Hf₂Ni₄ZnGa, (101̄0)-cut slab, film thickness ~10 Å | LDA | WF 3.73 eV
RhPt₂Al₃, (110)-cut slab, film thickness ~8 Å | r2SCAN | WF 4.95 eV